First-principles data

CdPbTeO6 in P312; MACE-MPA-0 (machine-learned potential); elastic modulus C44: 29.86 GPa; Poisson's ratio (Voigt–Reuss–Hill average): 0.329; polycrystalline longitudinal elastic wave velocity vl: 4.647 km s⁻¹; transverse acoustic velocity vT in polycrystalline form: 2.345 km s⁻¹; Debye temperature derived from elastic moduli: 323.9 K
PtCuGa2 in I-4m2, No. 119; PET-OMat-S (machine-learned potential); elastic modulus C44: 31.32 GPa; Poisson's ratio (Voigt–Reuss–Hill average): 0.405; polycrystalline longitudinal elastic wave velocity vl: 3.807 km s⁻¹; transverse acoustic velocity vT in polycrystalline form: 1.520 km s⁻¹; Debye temperature derived from elastic moduli: 209.9 K
BaRhCoP2 in I-4m2, No. 119; SevenNet-0 (machine-learned potential); elastic modulus C44: 17.85 GPa; Poisson's ratio (Voigt–Reuss–Hill average): 0.346; polycrystalline longitudinal elastic wave velocity vl: 4.067 km s⁻¹; transverse acoustic velocity vT in polycrystalline form: 1.972 km s⁻¹; Debye temperature derived from elastic moduli: 245.6 K
CdTlAsSe in R3m, No. 160; GGA-PBEsol; elastic modulus C44: 14.87 GPa; Poisson's ratio (Voigt–Reuss–Hill average): 0.342; polycrystalline longitudinal elastic wave velocity vl: 3.287 km s⁻¹; transverse acoustic velocity vT in polycrystalline form: 1.612 km s⁻¹; Debye temperature derived from elastic moduli: 174.8 K
In2Ga4P3As3 in P3m1; PET-OMat-S (machine-learned potential); elastic modulus C44: 31.71 GPa; Poisson's ratio (Voigt–Reuss–Hill average): 0.257; calculated Vickers hardness (empirical relation): 5.309 GPa; polycrystalline longitudinal elastic wave velocity vl: 4.770 km s⁻¹; transverse acoustic velocity vT in polycrystalline form: 2.727 km s⁻¹; Debye temperature derived from elastic moduli: 312.0 K
NiAgAl2 in Fm-3m, No. 225; HSE12s; elastic modulus C44: 73.92 GPa; Poisson's ratio (Voigt–Reuss–Hill average): 0.353; polycrystalline longitudinal elastic wave velocity vl: 5.414 km s⁻¹; transverse acoustic velocity vT in polycrystalline form: 2.578 km s⁻¹; Debye temperature derived from elastic moduli: 359.2 K
Mg2Zn5Se7 in R3m; PET-OMat-S (machine-learned potential); elastic modulus C44: 18.86 GPa; Poisson's ratio (Voigt–Reuss–Hill average): 0.308; polycrystalline longitudinal elastic wave velocity vl: 4.289 km s⁻¹; transverse acoustic velocity vT in polycrystalline form: 2.259 km s⁻¹; Debye temperature derived from elastic moduli: 258.7 K
Mg4ZrAg in P4/mmm, No. 123; PET-MAD-S 1.6 (machine-learned potential); elastic modulus C44: 58.23 GPa; Poisson's ratio (Voigt–Reuss–Hill average): 0.292; polycrystalline longitudinal elastic wave velocity vl: 4.619 km s⁻¹; transverse acoustic velocity vT in polycrystalline form: 2.505 km s⁻¹; Debye temperature derived from elastic moduli: 303.0 K
Zr4NiCu in P4/mmm, No. 123; MACE-MPA-0 (machine-learned potential); elastic modulus C44: 59.19 GPa; Poisson's ratio (Voigt–Reuss–Hill average): 0.342; polycrystalline longitudinal elastic wave velocity vl: 4.968 km s⁻¹; transverse acoustic velocity vT in polycrystalline form: 2.432 km s⁻¹; Debye temperature derived from elastic moduli: 303.9 K
Cd4S2SeTe in P-4m2, No. 115; PET-MAD-S 1.6 (machine-learned potential); elastic modulus C44: 22.93 GPa; Poisson's ratio (Voigt–Reuss–Hill average): 0.356; polycrystalline longitudinal elastic wave velocity vl: 3.696 km s⁻¹; transverse acoustic velocity vT in polycrystalline form: 1.749 km s⁻¹; Debye temperature derived from elastic moduli: 191.8 K
SrAcGaO4 in I4mm, No. 107; SevenNet-0+D3(BJ) (machine-learned potential); elastic modulus C44: 62.73 GPa; Poisson's ratio (Voigt–Reuss–Hill average): 0.307; polycrystalline longitudinal elastic wave velocity vl: 5.447 km s⁻¹; transverse acoustic velocity vT in polycrystalline form: 2.873 km s⁻¹; Debye temperature derived from elastic moduli: 399.2 K
NiAg3 in P4/mmm, No. 123; PET-OMat-S (machine-learned potential); elastic modulus C44: 53.58 GPa; Poisson's ratio (Voigt–Reuss–Hill average): 0.380; polycrystalline longitudinal elastic wave velocity vl: 3.771 km s⁻¹; transverse acoustic velocity vT in polycrystalline form: 1.657 km s⁻¹; Debye temperature derived from elastic moduli: 221.5 K
Sr2PI in P-3m1, No. 164; PET-OMat-S (machine-learned potential); elastic modulus C44: 5.80 GPa; Poisson's ratio (Voigt–Reuss–Hill average): 0.297; polycrystalline longitudinal elastic wave velocity vl: 3.307 km s⁻¹; transverse acoustic velocity vT in polycrystalline form: 1.776 km s⁻¹; Debye temperature derived from elastic moduli: 179.4 K
La3AgN3 in P4/mmm; PET-OMat-S (machine-learned potential); elastic modulus C44: 45.28 GPa; Poisson's ratio (Voigt–Reuss–Hill average): 0.287; polycrystalline longitudinal elastic wave velocity vl: 4.896 km s⁻¹; transverse acoustic velocity vT in polycrystalline form: 2.674 km s⁻¹; Debye temperature derived from elastic moduli: 334.0 K
NaBiF4 in P4/mmm, No. 123; SevenNet-l3i5 (machine-learned potential); elastic modulus C44: 13.97 GPa; Poisson's ratio (Voigt–Reuss–Hill average): 0.300; polycrystalline longitudinal elastic wave velocity vl: 3.997 km s⁻¹; transverse acoustic velocity vT in polycrystalline form: 2.136 km s⁻¹; Debye temperature derived from elastic moduli: 290.4 K
Ga2Al3P2Sb3 in R3m, No. 160; PET-MAD-S 1.6 (machine-learned potential); elastic modulus C44: 30.45 GPa; Poisson's ratio (Voigt–Reuss–Hill average): 0.264; calculated Vickers hardness (empirical relation): 5.117 GPa; polycrystalline longitudinal elastic wave velocity vl: 5.005 km s⁻¹; transverse acoustic velocity vT in polycrystalline form: 2.833 km s⁻¹; Debye temperature derived from elastic moduli: 318.8 K
Ir2CuAl in P4mm, No. 99; PET-MAD-S 1.6 (machine-learned potential); elastic modulus C44: 165.3 GPa; Poisson's ratio (Voigt–Reuss–Hill average): 0.312; polycrystalline longitudinal elastic wave velocity vl: 4.877 km s⁻¹; transverse acoustic velocity vT in polycrystalline form: 2.548 km s⁻¹; Debye temperature derived from elastic moduli: 358.5 K
TiMo2Mn in F-43m, No. 216; HSE06; elastic modulus C44: 53.69 GPa; Poisson's ratio (Voigt–Reuss–Hill average): 0.347; polycrystalline longitudinal elastic wave velocity vl: 6.319 km s⁻¹; transverse acoustic velocity vT in polycrystalline form: 3.061 km s⁻¹; Debye temperature derived from elastic moduli: 423.5 K
SrErAu2Ga2 in P-3m1, No. 164; MACE-MPA-0 (machine-learned potential); elastic modulus C44: 24.69 GPa; Poisson's ratio (Voigt–Reuss–Hill average): 0.274; polycrystalline longitudinal elastic wave velocity vl: 3.190 km s⁻¹; transverse acoustic velocity vT in polycrystalline form: 1.780 km s⁻¹; Debye temperature derived from elastic moduli: 206.8 K
Cd5ZnSe4Te2 in P3m1; Stillinger-Weber (force field); elastic modulus C44: 21.80 GPa; Poisson's ratio (Voigt–Reuss–Hill average): 0.290; polycrystalline longitudinal elastic wave velocity vl: 3.775 km s⁻¹; transverse acoustic velocity vT in polycrystalline form: 2.052 km s⁻¹; Debye temperature derived from elastic moduli: 222.7 K
LuCuGe in P63mc, No. 186; PET-MAD-S 1.6 (machine-learned potential); elastic modulus C44: 70.48 GPa; Poisson's ratio (Voigt–Reuss–Hill average): 0.271; polycrystalline longitudinal elastic wave velocity vl: 4.043 km s⁻¹; transverse acoustic velocity vT in polycrystalline form: 2.266 km s⁻¹; Debye temperature derived from elastic moduli: 288.6 K
CrCdInF6 in P312; PET-OMat-S (machine-learned potential); elastic modulus C44: 8.94 GPa; Poisson's ratio (Voigt–Reuss–Hill average): 0.345; polycrystalline longitudinal elastic wave velocity vl: 3.293 km s⁻¹; transverse acoustic velocity vT in polycrystalline form: 1.602 km s⁻¹; Debye temperature derived from elastic moduli: 204.0 K
NaAlSnS4 in I-4, No. 82; SevenNet-l3i5 (machine-learned potential); elastic modulus C44: 13.58 GPa; Poisson's ratio (Voigt–Reuss–Hill average): 0.298; polycrystalline longitudinal elastic wave velocity vl: 3.716 km s⁻¹; transverse acoustic velocity vT in polycrystalline form: 1.992 km s⁻¹; Debye temperature derived from elastic moduli: 220.8 K
Ba2GeSiN4 in I-4; MACE-MPA-0+D3(BJ) (machine-learned potential); elastic modulus C44: 50.98 GPa; Poisson's ratio (Voigt–Reuss–Hill average): 0.316; polycrystalline longitudinal elastic wave velocity vl: 5.461 km s⁻¹; transverse acoustic velocity vT in polycrystalline form: 2.831 km s⁻¹; Debye temperature derived from elastic moduli: 382.7 K